DFT results

r²SCAN+rVV10 gives PdRhSe4 (space group P2/m) a real permittivity ε′ at 633 nm of 0.00 and an imaginary part of the dielectric function at 633 nm of 25.
r²SCAN+rVV10 predicts that Tl₂AgBr₃Cl (space group Amm2) has an Ag-projected spin moment magnitude from a calculation with spin-orbit coupling of 0.26 Bohr magnetons.
r2SCAN meta-GGA predicts that Ba7Ru4O15Br2 (space group R-3m) has a Ba 5p orbital occupancy per atom of 5.9, an occupied Ba 5p band centre relative to EF of -12.65 eV, a Ru 4d orbital occupancy per atom of 5.7, an occupied Ru 4d band centre relative to EF of -4.54 eV, an O 2p orbital occupancy per atom of 5.0 and an occupied O 2p band centre relative to EF of -3.92 eV.
r2SCAN meta-GGA gives Zr₄NiCuP₂ (space group Pm) an average volume per atom of 17 Å³ per atom.
r2SCAN meta-GGA gives Mg₅Rh (space group C2/m) an imaginary part of the interband dielectric function at 0.5 eV of 71, an imaginary part of the interband dielectric function at 0.75 eV of 54, an imaginary part of the interband dielectric function at 1 eV of 38, an imaginary part of the interband dielectric function at 1.25 eV of 31, an imaginary part of the interband dielectric function at 1.5 eV of 23 and an imaginary part of the interband dielectric function at 2 eV of 19.
r²SCAN+rVV10 predicts that MnPt₃O₈ (space group R3̄m) has a Mn-projected spin moment magnitude from a calculation with spin-orbit coupling of 2.64 Bohr magnetons.
r2SCAN meta-GGA gives SrAl₂O(BO₃)₂ (space group R3̄c) an E(VB) − E(VB−1) of 0.00 eV.
r2SCAN meta-GGA predicts that YTiNbO₆ (space group P2₁/c) has an average volume per atom of 12 Å³ per atom.
r²SCAN+rVV10 gives Cs2MgCdAs2 (space group P-4m2) a conduction-band density-of-states effective mass of 0.31 m₀, an electron effective density of states (Nc) at 300 K of 4.4e+18 cm^-3, a ΔE to next CB of 0.48 eV, a hole effective mass of 0.61 m₀, a hole DOS mass mdh of 1.8 m₀ and a hole effective density of states (Nv) at 300 K of 5.9e+19 cm^-3.
r2SCAN meta-GGA predicts that VRhH (space group P4/mmm) has a free-carrier plasma frequency of 5.48 eV, a root mean square (RMS) electron velocity on the Fermi surface of 5.22 ×10⁵ m/s, a ρ·λ of 9.10 ×10⁻¹⁶ Ω m², an ωp,min of 5.10 eV, a largest principal value of ωp of 6.17 eV and a product of resistivity and electron mean free path along the most favourable axis of 8.22 ×10⁻¹⁶ Ω m².
r2SCAN meta-GGA predicts that Sr₂YScS₄ (space group P2/m) has a mean Sr Bader volume of 18.3 Å³, a mean Y Bader volume of 15.2 Å³, a mean Sc Bader volume of 11.8 Å³ and a mean S Bader volume of 29.8 Å³.
r2SCAN meta-GGA gives BaMg₃Zn (space group P2₁/m) a ρλ product along the least favorable axis of 21.8 ×10⁻¹⁶ Ω m².
r2SCAN meta-GGA gives Y₂AuAl₈ (space group P4/mmm) a free-carrier plasma frequency of 4.58 eV, a root mean square (RMS) electron velocity on the Fermi surface of 6.70 ×10⁵ m/s, a ρ·λ of 17.6 ×10⁻¹⁶ Ω m², an ωp,min of 3.10 eV, a largest principal value of ωp of 5.16 eV and a product of resistivity and electron mean free path along the most favourable axis of 14.7 ×10⁻¹⁶ Ω m².
r2SCAN meta-GGA predicts that YCu₉Sn₂ (space group P4/mbm) has a free-carrier plasma frequency of 3.02 eV, a root mean square (RMS) electron velocity on the Fermi surface of 4.90 ×10⁵ m/s and a ρ·λ of 28.7 ×10⁻¹⁶ Ω m².
r2SCAN meta-GGA gives Fe₂Al (space group I4/mmm) an E_f of -0.2 eV/atom.
r²SCAN shifted to the HSE06 gap predicts that CaZrO₃ (space group Cmcm) has a long-wavelength limit of the optical refractive index n∞ of 1.98, an optical permittivity ε_opt of 3.94, an index of refraction n for 589 nm light of 2.02, an optical anisotropy Δn in the long-wavelength limit of 0.019, a refractive-index anisotropy at 589 nm of 0.022 and a νd of 37. In the lab, CaZrO3 (orthorhombic perovskite, Pnma) shows a refractive index of 2.05 (at 589 nm, least principal value).